Calculated properties

An O atom (bonded to 2 In and 2 Zn at 1.93 to 2.26 Å) in a-In-Zn-O (cation ratio In:Zn = 1:1) (quenched structure 6, no defects) was studied in HSE06 on r2SCAN geometries (remark: such values missed their lab check; a learned potential made the glass), where its quadrupole coupling C_Q of ¹⁷O equals 2.68 MHz. Within detailed balance with unit sticking on optB88-vdW//rev-vdW-DF2, the C(CH₃)(SiCl₃)CHCHCHCH ring adsorbed on the silicon-terminated (210) face of HfSi (axes ordered b < c < a) (remark: the same calculation in rev-vdW-DF2 missed its lab check on binding energies) is found to have a log10 of the desorption rate constant in s⁻¹ (200 °C) of 6.2, a log10 of the desorption rate constant in s⁻¹ (300 °C) of 8.4 and a log10 of the desorption rate constant in s⁻¹ (400 °C) of 9.9. Within HSE06-D3(BJ) on r2SCAN+rVV10 geometries, a bilayer of H-MoSeTe (Se-Mo-Te from the bottom) on H-MoSeTe (Te-Mo-Se from the bottom) sliding from AbA BcB to AbA CaC stacking (stacking listed bottom to top, anions in uppercase) (remark: not checked against measurements) is found to have a change in the electrostatic potential step (vacuum above minus below) of 131.1 mV and a switchable 2D polarization (half the magnitude of the change in the vertical dipole per area) of 0.581 pC/m. layered hexagonal (held flat) AlN with Mg on 25% of the cation sites and Zr on 25% of the cation sites, with the dopants filling whole columns along c (supercell of Al₂₄Mg₁₂Zr₁₂N₄₈, σij = 0 for all components) was studied in r2SCAN+rVV10, where its effective coordination number of Al equals 4.1, its mean bond length of Al equals 1.954 Å, its effective coordination number of Mg equals 4.8, its mean bond length of Mg equals 2.127 Å, its effective coordination number of Zr equals 4.7 and its mean bond length of Zr equals 2.110 Å. A Ga atom (bonded to 4 O; 3.80 Å from the defect) at an O vacancy with one H 2.4 Å away (charge -1; as H on metal; the missing O was bonded to 2 Ga and 1 Zn; the metals nearest to the vacant site are Ga at 1.5 Å, Zn at 1.7 Å, Ga at 2.1 Å, Ga at 2.6 Å and Ga at 2.9 Å) in a-Ga-Zn-O (cation ratio Ga:Zn = 5:1) was studied in LAK on r2SCAN geometries (remark: such values missed their lab check; a learned potential made the glass; metals trap two of the electrons), where its quadrupole coupling C_Q of ⁷¹Ga equals 8.1 MHz. A free-standing 3.02 nm thick (0001) film of MoP (P-6m2) (19 atomic layers, both faces Mo-terminated, with 5.5 H atoms/nm² adsorbed in an ordered layer on the top face, 300 K, current along [11-20]) was studied in RPBE on rescaled r2SCAN geometries (remark: not checked against measurements), where its ballistic conductance per width (Fermi level shifted by -0.2 eV) equals 20.7 G₀/nm, its ballistic conductance per width (Fermi level shifted by -0.1 eV) equals 20.7 G₀/nm, its ballistic conductance per width (Fermi level shifted by +0.1 eV) equals 19.8 G₀/nm and its ballistic conductance per width (Fermi level shifted by +0.2 eV) equals 18.9 G₀/nm. Mg/Ir(111) (single adatom) (unreacted with the surface) was studied in PBEsol (remark: the same calculation in r2SCAN+rVV10 missed its lab check), where its binding energy against the free atom (positive if bound) equals 2.82 eV. Within G0W0@ωB97X-D3(BJ)//ωB97X-D3(BJ), gaseous CoO2 (name: cobalt dioxide) (remark: not checked against measurements; a ground state's spin is unsure; spin-contaminated) is found to have a binding energy of occupied level 13 (counted from the highest, with levels of like energy grouped) of 15.4 eV, a binding energy of occupied level 14 (counted from the highest, with levels of like energy grouped) of 15.6 eV, a binding energy of occupied level 15 (counted from the highest, with levels of like energy grouped) of 16.0 eV, a binding energy of occupied level 16 (counted from the highest, with levels of like energy grouped) of 16.2 eV, a binding energy of occupied level 17 (counted from the highest, with levels of like energy grouped) of 27.8 eV and a binding energy of occupied level 18 (counted from the highest, with levels of like energy grouped) of 29.9 eV. Within HISS, the germanium–sulfur complex (Ge_Si–S_Si) in c-silicon (net spin moment: 1 μB for charge +1, 0 μB for charge 0) (remark: such values missed their lab check) is found to have an emission width at 0 K (electron capture at charge +1) of 0.06 eV and an emission width at 0 K (hole capture at charge 0) of 0.07 eV. An O atom (in C4H13N2OTi; bonded to H and Ti; donating an H bond to O) of the adsorbed product of the step O-Ti(NMe2)3* + OH → O-Ti(NMe2)2(OH)* + NMe2 (earlier: Ti(NMe2)4 binds at O-H and loses NMe2 as HNMe2) on anatase TiO₂(001) hydroxylated to 4.7 terminal OH groups/nm² (coverage 0.78 × 10¹⁴ cm⁻²) was studied in r2SCAN ΔSCF on r2SCAN+rVV10 geometries (remark: its lab check passed, but had no case like this; the real surface's full reconstruction is left out; the product may have lower forms), where its core-level O 1s binding energy (from the vacuum level of the adsorbate-free surface, calibrated to one measured line) equals 536.19 eV, its core-level O 1s binding-energy shift (relative to the substrate's own line) equals 0.54 eV, its initial-state part of the O 1s shift (relative to the substrate's own line) equals -0.85 eV and its final-state (screening) part of the O 1s shift (relative to the substrate's own line) equals 1.39 eV. Within G0W0@ωB97X-D3(BJ)//ωB97X-D3(BJ), gaseous Sn(OH)(dmamp) (name: (1-dimethylamino-2-methyl-2-propoxo)(hydroxo)tin) (remark: not checked against measurements) is found to have a binding energy of occupied level 26 (counted from the highest, with levels of like energy grouped) of 28.9 eV and a binding energy of occupied level 27 (counted from the highest, with levels of like energy grouped) of 29.7 eV. the second transition state in the aqueous cleavage of the Ge-Si bond of Ge(SiH3)(OH)2-SiH3 (a cluster model of SiGe) by OH⁻ (4 further explicit waters, etchant at 1 mol/L, associative path; at this point: Ge-Si breaks) was studied in B3LYP-D4/C-PCM, where its Ge-Si distance (bond to the leaving group) equals 3.325 Å and its magnitude of the imaginary frequency equals 53 cm-1. Within PBEsol, the band of the Al-O stretch of OH bonded to Al (mixed with the bend of OH bonded to Al; 3 modes per cell) at the reacting site before the step O-H* + Hf(NMe2)4 → O-Hf(NMe2)3* + HNMe2 on AlN(10-10), with one OH on each top Al and one H on each top N (0.9 nm² cell) (remark: not checked against measurements; rough, from few k-points) is found to have an infrared intensity (per cell, summed over both in-plane directions) of 180 km/mol. The indium–tin complex (In_Hf–Sn_Hf) in m-hafnium oxide (charge 0, spin 1/2, about C1 symmetry, nucleus: Hf with 7 O at 2.03 to 2.21 Å, 2.14 Å from the atom with the most spin) was studied in DD-PBE0 on HSE06 geometries (remark: a lower, rearranged state exists), where its net spin on the atom (in its Voronoi cell) equals -0.013 electrons. The band of the symmetric C-H stretch of CH3 bonded to three Ru (one mode per cell) at the reacting site after the step GaMe3 → GaMe2* + Me* on bare Ru(0001) (1.0 nm² cell) was studied in r2SCAN+rVV10 (remark: the product may have lower forms), where its mean length of the stretching bonds equals 1.117 Å and its Cartesian force constant between the bond's two atoms (along the bond) equals 24.6 eV/Å². H_i near a-SiO₂ on β-Ga₂O₃(2̄01) (0.1 Å into the β-Ga2O3 from interface 2, bonded to 1 O at charge +1, bonded to 1 Ga at charge -1, Fermi level at the VBM of β-Ga2O3, against H2 molecules) was studied in r²SCAN (remark: one site in one model; not checked against measurements), where its formation energy (charge +1) equals -3.30 eV.